Simulation summary

r²SCAN predicts that a neutral Mo-site vacancy in cubic Mo1 Nb1 Ta1 W1 (F-43m) (32-atom cell) has an average outward breathing displacement of the defect's nearest neighbours of -0.053 angstrom and a greatest distance moved by any host atom of 0.055 angstrom.
r²SCAN predicts that a cubic Ge1 Hf1 Ni1(110) slab (F-43m) (8.2 Å film) has an ionization potential of 4.15 eV.
HISS predicts that monoclinic Ge3 Hf4 Mo1 (C2/c) has a density of states N(E) averaged over approximately E_F ± 0.4 eV of 0.331 states/eV per atom.
LDA gives orthorhombic Cu4 Hf10 Mo1 W1 (Cmmm) (remark: doubtful: it includes the strain energy of another functional's geometry) a Hf5MoCu2–Hf5WCu2 mixing energy (I4/mmm endmembers as reference) of -3.258 meV/atom.
TASK predicts that an orthorhombic Be1 Cd2 Se1 Te2(010) slab (Imm2) (4.3 Å film) has an ionization potential of 5.02 eV.
HSE06+D3(BJ) predicts that a 2D sheet of monoclinic In2 S1 Se1 Te1 (Cm) (1 layer) (remark: doubtful: it includes the strain energy of another functional's geometry) has a heat of formation of -0.41 eV per atom.
PBEsol predicts that Li substituting for Hg in monoclinic Hg1 S3 Zn2 (P2_1) (1 in 4) has a substitutional energy of -1.15 eV.
r²SCAN predicts that a trigonal C1 Ge1 Nb1 Zr1(11-20) slab (P-3m1) (8.1 Å film) has a density of states N(E) averaged over approximately E_F ± 0.2 eV of 0.497 states/eV per atom.